DFT results

Calculations on an O-vacancy defect with NH added, near the a-HfO2/a-In2O3 heterointerface (1.3 Å into the amorphous In2O3 from interface 1) with HSE06 hybrid DFT (remark: one site in one model; shallow levels aren't counted; the passivant doesn't stay bonded at the defect; includes a wider rearrangement of the stack) yield an equilibrium trap charge state with E_F at E_v of a-In2O3 of 4 e and a stable charge state at the CBM of amorphous In2O3 of 0.00 e.